DFT results

beta-Ga₂O₃ [C2/m, No. 12], C_O–Gaᵢ center, charge +1, on the Ga site with 4 O at 1.84 to 1.87 Å and the O site with 3 Ga at 1.84 to 1.94 Å, atom: C with 4 Ga at 1.82 to 1.94 Å, part of the defect by r2SCAN ΔSCF (remark: such values missed their lab check) → initial-state contribution to the C 1s core-level shift relative to interstitial C in charge state +4 -8.96 eV
TeZn [F-43m, No. 216], La_Zn defect by r2SCAN+rVV10 → number of unpaired electrons (q = +1) 0.0, number of unpaired electrons (q = 0) 1
amorphous Ta₂O₅ surface with an OH density of 4.7 nm⁻², reaction O-H* + Mo(NtBu)2(NMe2)2 → O-Mo(NtBu)2(NMe2)* + HNMe2 (Mo(NtBu)2(NMe2)2 = bis(tert-butylimido)bis(dimethylamido)molybdenum), lateral cell area 1.27 nm², under 10 Pa of gas by transition-state theory on r2SCAN+rVV10 (remark: this method missed its lab check on sticking probabilities; a lower, reacted state exists; an upper limit; crowded by its periodic images; no saddle was found; one patch of a glass that a learned potential made; the slab has a lower form) → log10 of the site-normalized net reaction rate in s⁻¹ at 150 °C, with competing channels neglected 4.2, log10 of the site-normalized net reaction rate in s⁻¹ at 250 °C, with competing channels neglected 4.1, log10 of the site-normalized net reaction rate in s⁻¹ at 350 °C, with competing channels neglected 4.1, log10 of the site-normalized net reaction rate in s⁻¹ at 450 °C, with competing channels neglected 4.0
bare TiN(100), reaction [C2F3O2]* + Ru(EtCp)2 → EtCp* + [C2F3O2]Ru(EtCp)* (Ru(EtCp)2 = bis(ethylcyclopentadienyl)ruthenium) at a full inhibitor layer of CF3COOH (bound by CF3COOH → C2O2F3* + ½ H2; 5.6 per nm²), 1.78 nm² cell by optB88-vdW//r2SCAN+rVV10 (remark: not checked against measurements; from a constrained structure, not a true saddle) → energy of the transition state with respect to the separated reactants 6.88 eV, energy barrier with respect to the adsorbed state 7.91 eV